Calculated properties

hexagonal Sc₂BeP₂S in P6̄m2 by PBE0 → theoretical bandgap 1.88 eV